Computed values

We ran r2SCAN-D4/SMD//B3LYP-D4 on the cleavage of the Si–Si bond in the Si cluster model Si(SiH$_{3}$)F$_{2}$-SiH$_{3}$ by aqueous F⁻ (1 M etchant, 4 more waters treated explicitly, associative channel) (remark: this method missed its lab check; the change with temperature is unreliable) and found that its common logarithm of the transition-state theory (TST) rate per bond per second in 1 molar etchant at 80 °C is 4.1.
We ran PBEsol ΔSCF on r2SCAN geometries on a Ti atom (bonded to 2 O at 1.97 to 2.21 Å, 3 N at 1.99 to 2.10 Å and 1 F at 2.22 Å; bonded to the added F; in the electrode's outer plane that the polarization points towards) at interstitial F (1.1 Å outside the electrode's outer plane that the polarization points towards) in a stack of orthorhombic Hf$_{0.5}$Zr$_{0.5}$O$_{2}$ slab between the (111) surfaces of two TiN electrodes (remark: atoms' shifts narrowly missed their lab check; one small model of the interface; the stack's own moments are left out) and found that its Ti 2p3/2 core-electron binding energy (CEBE) from the Fermi level, with one-line calibration to experiment is 455.34 eV, its E$_{B}$(Ti 2p) − mean E$_{B}$(Ti 2p, defect-free electrode interior) is -0.23 eV, its initial-state contribution to the Ti 2p core-level shift relative to the mean line position inside the electrode without the defect is -0.21 eV and its Ti 2p BE shift due to core-hole screening, relative to the mean line inside the electrode with the defect absent is -0.02 eV.
When a Sn-for-Hf substitution complexed with a Sn-for-Hf substitution in monoclinic hafnium oxide (P2$_{1}$/c, #14) (defect charge -1, electron spin 1/2, point symmetry ~C1) is calculated with PBEsol on HSE06 geometries (remark: this charge is never the stable one), the summed spin population Σρ(Hf) is 0.10 electrons, the summed spin population Σρ(O) is 0.54 electrons and the summed spin population Σρ(Sn) is 0.36 electrons.
When the amorphous phase of Ru$_{24}$Mo$_{36}$N$_{40}$ (melt-quench model) is calculated with r2SCAN on PBEsol geometries (remark: a learned potential made the glass), the rough relative contribution of ruthenium to the PDOS at the Fermi level is 42 %, the rough relative contribution of molybdenum to the PDOS at the Fermi level is 50 % and the rough relative contribution of nitrogen to the PDOS at the Fermi level is 7 %.
We ran r2SCAN+rVV10//rev-vdW-DF2 on SiH$_{3}$Cl(ads) → SiH$_{3}$(ads) + Cl(ads) over Cl-precovered (6.9 per nm²) Ni/Si-terminated NiSi(111) (in-plane cell area 1.16 nm²) (remark: the same calculation in rev-vdW-DF2 missed its lab check on clean surfaces' barriers; the surface itself rearranges; the layer rearranges into a higher form than its reference, and a lower one may exist; DFT didn't follow the whole path) and found that its activation energy from the adsorbed reactant is 1.32 eV and its transition-state level on the energy profile, with the gas-phase reactant as zero is 0.98 eV.
We ran HSE06 on r2SCAN+rVV10 geometries on sphalerite-type GaN with Mg and Sn occupying 16.7% and 16.7% of the cation sublattice, respectively (0 GPa, Ga$_{32}$Mg$_{8}$Sn$_{8}$N$_{48}$ quasirandom supercell, single configuration) (remark: not checked against measurements) and found that its energy above the wurtzite phase is 8.0 meV per formula unit.
When an ordered monolayer of the thiol C6H5F9S (R-SH → RS* + ½ H2, R = 1H,1H,2H,2H-perfluorohexyl) on unmodified tantalum (110) (3.72 molecules/nm², 2 per cell) is calculated with rev-vdW-DF2 (remark: this kind of calculation missed its lab check; such changes were mostly too negative), the work function shift relative to the uncoated surface is -0.47 eV.
We ran HSE06 (relaxed in HSE06) + transition-state theory with r2SCAN prefactors on H interstitial in amorphous In-Ga-Zn-O (In:Ga:Zn = 2:3:1) (S6 (174-atom structural model)) (remark: a learned potential made the glass; the activation energy is too high, to judge by measurements) and found that its log10 of the Arrhenius prefactor of the diffusivity in cm²/s for charge +1 between 100 and 400 °C is -1.8.
We ran RPBE//rev-vdW-DF2 on the reaction HCOOH* → HCO* + OH* on Ir(111) precovered with 1.9 (Cp) per nm² (in-plane cell area 1.61 nm²) (remark: the layer has a lower arrangement that the search missed; any barrier to entering the layer is left out) and found that its transition-state level on the energy profile, with the gas-phase reactant as zero is 0.74 eV.
We ran r2SCAN meta-GGA on a N-for-O substitution complexed with a Ti-for-Mg substitution in MgO (magnesium oxide) (Fm$\bar{3}$m, #225) (charge +1, atom: N with 1 Ti at 1.82 Å and 5 Mg at 2.15 to 2.23 Å, part of the defect) and found that its ground-state Bader charge of N is -1.85 e.
When Cr at an interstitial site in Ta$_{4}$N$_{5}$ (I4/m, #87) is calculated with optB86b-vdW on r2SCAN geometries (remark: not checked against measurements), the E$_{sol}$(Cr) vs. bulk Cr is 1.34 eV.
We ran HISS + transition-state theory with a kT/h prefactor on the •Si≡Si3 defect near the SiO$_{2}$/Si(001) interface (0.7 Å into the Si from interface 2, total charge 0, reaction: Si-H + H2O → Si-OH + H2) (remark: one path at one site in one model; not checked against measurements) and found that its lg(k$_{f}$/s⁻¹), ZPE-corrected, at 125 °C is -8.4, its lg(k$_{f}$/s⁻¹), ZPE-corrected, at 400 °C is 0.5, its log10 k_−1 (k_−1 in s⁻¹, reverse step, ZPE-corrected) at 125 °C is -12.4 and its log10 k_−1 (k_−1 in s⁻¹, reverse step, ZPE-corrected) at 400 °C is -1.8.
We ran LAK ΔSCF on r2SCAN geometries on an O atom (neighbours Ga at 1.83 Å (which has 4 O), Ga at 1.91 Å (4 O), Zn at 2.00 Å (5 O); 2.59 Å from the defect) at an O vacancy (charge 0; the missing O was bonded to 3 Ga; nearest metals Ga at 1.5 Å, Ga at 1.8 Å, Ga at 2.4 Å, Zn at 3.2 Å and Ga at 3.5 Å) in amorphous Ga-Zn oxide (Ga:Zn = 5:1) (remark: not checked against measurements; a learned potential made the glass) and found that its ΔE$_{B}$(O 1s) with respect to the pristine-film O average is 0.27 eV.
We ran G0W0@ωB97X-D3(BJ)//ωB97X-D3(BJ) on gaseous NiOI (name: iodooxonickel) (remark: not checked against measurements) and found that its negative of the energy of occupied level 19 relative to vacuum, counted from the highest, degenerate levels grouped is 28.2 eV and its negative of the energy of occupied level 20 relative to vacuum, counted from the highest, degenerate levels grouped is 31.0 eV.
We ran HSE06 on r2SCAN geometries on In interstitial in a-In$_{2}$O$_{3}$ (charge state +3, E$_{F}$ at midgap, averaged over the lowest-energy site of each cell) (remark: not checked against measurements; a learned potential made the glass; the glass settled further in some cells) and found that its E$_{sol}$ (ref. free In atom) is -6.77 eV.
We ran r2SCAN+rVV10 on a perovskite cell of 8 SrZrO$_{3}$ units with 2 of its zirconium atoms replaced by hafnium (one quasirandom arrangement, vanishing stress tensor, sp. gr. P21/m) (remark: not checked against measurements) and found that its maximum O displacement from the ideal position is 0.46 Å.